Simulation summary

| compound | space group | functional | result |
|---|---|---|---|
| AlLuO3 | Pnma, No. 62 | r²SCAN | mean phonon frequency ⟨ω⟩ for Lu atoms 137 cm⁻¹; mean phonon frequency ⟨ω⟩ for Al atoms 431 cm⁻¹; mean phonon frequency ⟨ω⟩ for O atoms 481 cm⁻¹ |
| NaKS | Pnma, No. 62 | r²SCAN | mean phonon frequency ⟨ω⟩ for K atoms 114 cm⁻¹; mean phonon frequency ⟨ω⟩ for Na atoms 169 cm⁻¹; mean phonon frequency ⟨ω⟩ for S atoms 170 cm⁻¹ |
| MnZn2CuSe4 | I-42m, No. 121 | r²SCAN | mean phonon frequency ⟨ω⟩ for Cu atoms 132 cm⁻¹; mean phonon frequency ⟨ω⟩ for Zn atoms 142 cm⁻¹; mean phonon frequency ⟨ω⟩ for Mn atoms 174 cm⁻¹; mean phonon frequency ⟨ω⟩ for Se atoms 151 cm⁻¹ |
| Hf3N4 | C2/m, No. 12 | r²SCAN | mean phonon frequency ⟨ω⟩ for Hf atoms 154 cm⁻¹; mean phonon frequency ⟨ω⟩ for N atoms 521 cm⁻¹ |
| AsS2 | C2, No. 5 | r²SCAN+rVV10 | mean phonon frequency ⟨ω⟩ for As atoms 162 cm⁻¹; mean phonon frequency ⟨ω⟩ for S atoms 237 cm⁻¹ |
| Mg2BaSi2 | I4/mmm, No. 139 | r²SCAN | mean phonon frequency ⟨ω⟩ for Ba atoms 85 cm⁻¹; mean phonon frequency ⟨ω⟩ for Mg atoms 222 cm⁻¹; mean phonon frequency ⟨ω⟩ for Si atoms 229 cm⁻¹ |
| NASICON-type CaZr4P6O24 | - | r²SCAN | mean phonon frequency ⟨ω⟩ for Ca atoms 167 cm⁻¹; mean phonon frequency ⟨ω⟩ for Zr atoms 235 cm⁻¹; mean phonon frequency ⟨ω⟩ for P atoms 655 cm⁻¹; mean phonon frequency ⟨ω⟩ for O atoms 500 cm⁻¹ |
| CaSr2S3 | Immm, No. 71 | r²SCAN+rVV10 | mean phonon frequency ⟨ω⟩ for Sr atoms 128 cm⁻¹; mean phonon frequency ⟨ω⟩ for Ca atoms 172 cm⁻¹; mean phonon frequency ⟨ω⟩ for S atoms 208 cm⁻¹ |
| Gd2CaO4 | Pnma, No. 62 | r²SCAN | mean phonon frequency ⟨ω⟩ for Ca atoms 187 cm⁻¹; mean phonon frequency ⟨ω⟩ for Gd atoms 141 cm⁻¹; mean phonon frequency ⟨ω⟩ for O atoms 360 cm⁻¹ |
| Cd2SnGeAs4 | I-4 | r²SCAN+rVV10 | arithmetic mean of the phonon frequencies 151 cm⁻¹; Debye temperature from the mean phonon frequency 289 K; largest phonon DOS gap 18 cm⁻¹; vibrational energy at 0 K 28.0 meV atom⁻¹; cV(298 K) 0.264 J/(g K) |
| FeAlO5P | P2_1/c, No. 14 | r²SCAN+U | mean phonon frequency ⟨ω⟩ for Fe atoms 199 cm⁻¹; mean phonon frequency ⟨ω⟩ for Al atoms 485 cm⁻¹; mean phonon frequency ⟨ω⟩ for P atoms 653 cm⁻¹; mean phonon frequency ⟨ω⟩ for O atoms 521 cm⁻¹ |
| Ti4BaO9 | Pmmn, No. 59 | r²SCAN | mean phonon frequency ⟨ω⟩ for Ba atoms 69 cm⁻¹; mean phonon frequency ⟨ω⟩ for Ti atoms 320 cm⁻¹; mean phonon frequency ⟨ω⟩ for O atoms 423 cm⁻¹ |
| Ba4OCl6 | P63mc | r²SCAN+rVV10 | mean phonon frequency ⟨ω⟩ for Ba atoms 92 cm⁻¹; mean phonon frequency ⟨ω⟩ for O atoms 322 cm⁻¹; mean phonon frequency ⟨ω⟩ for Cl atoms 139 cm⁻¹ |
| ZrCuKS3 | Cmcm, No. 63 | r²SCAN | mean phonon frequency ⟨ω⟩ for K atoms 107 cm⁻¹; mean phonon frequency ⟨ω⟩ for Cu atoms 130 cm⁻¹; mean phonon frequency ⟨ω⟩ for Zr atoms 146 cm⁻¹; mean phonon frequency ⟨ω⟩ for S atoms 247 cm⁻¹ |
| GeNb3S6 | P6_3/mcm, No. 193 | r²SCAN | mean phonon frequency ⟨ω⟩ for Ge atoms 81 cm⁻¹; mean phonon frequency ⟨ω⟩ for Nb atoms 209 cm⁻¹; mean phonon frequency ⟨ω⟩ for S atoms 288 cm⁻¹ |
| Cs2SnS3 | C2/m | r²SCAN+rVV10 | mean phonon frequency ⟨ω⟩ for Cs atoms 53 cm⁻¹; mean phonon frequency ⟨ω⟩ for Sn atoms 146 cm⁻¹; mean phonon frequency ⟨ω⟩ for S atoms 200 cm⁻¹ |